{"compound": "reaction Ru(acac)2(CO)2* + O* → Ru(acac)2(CO)* + CO2* on Ru(10-15) precovered with 5.9 O per nm²", "system": "1.69 nm² cell, acac: acetylacetonate", "method": "harmonic transition-state theory on RPBE//rev-vdW-DF2", "remark": "the layer rearranges into a higher form than its reference, and a lower one may exist; the search may have missed a lower arrangement of the layer; the barrier may be too low, as DFT didn't follow the whole path; DFT didn't follow the whole path; may be too fast, as any rise to the separated fragments isn't counted", "log10 of the forward rate coefficient in s⁻¹ per surface site at 200 °C, for unit coverages of the reactants": -5.0, "log10 of the forward rate coefficient in s⁻¹ per surface site at 300 °C, for unit coverages of the reactants": -1.7, "log10 of the forward rate coefficient in s⁻¹ per surface site at 400 °C, for unit coverages of the reactants": 0.6}
{"compound": "the reaction HCHO* → CH2* + O* on Rh(111) precovered with 1.3 hfac per nm²", "system": "1.57 nm² cell, hfac: hexafluoroacetylacetonate", "method": "harmonic transition-state theory on r2SCAN+rVV10//rev-vdW-DF2", "remark": "the same calculation in rev-vdW-DF2 missed its lab check on clean surfaces' barriers; the slab's lower magnetic state isn't used", "lg(k_fwd/s⁻¹) at 200 °C": 1.5, "lg(k_fwd/s⁻¹) at 300 °C": 3.6, "lg(k_fwd/s⁻¹) at 400 °C": 5.1, "common logarithm of the rate constant of the back reaction in s⁻¹ per site, at 300 °C and unit coverages": -0.1}